DFT results

According to BEEF-vdW, Ni₃Co₂Rh₂Ir (#69) (remark: doubtful: it includes the strain energy of another functional's geometry) has an energy of mixing from IrRh2Ni5 and IrRh2Co5 in the I4/mmm structure of -8.085 meV/atom.